First-principles data

[r²SCAN+rVV10] HCOOH on clean Si0.5Ge0.5(100)-p(2×2) with buckled dimers, molecular adsorbate, areal density 0.82 nm⁻² (remark: one random arrangement of the alloy): Bader charge on the adsorbate (net, positive for electron loss) = -0.20 e, vacuum-level change caused by the adsorbate = -0.69 eV
[DFT (PBEsol)] cubic W (wolfram) (Im-3m, no. 229), W-site Y at an edge dislocation with b ∥ ⟨100⟩, b = ⟨100⟩, ξ ∥ ⟨011⟩, (011) glide plane, defect repeated periodically every 8.9 Å along the line: dNN(Y) in the bulk = 2.80 Å, q_Löwdin(Y), bulk = -0.43 e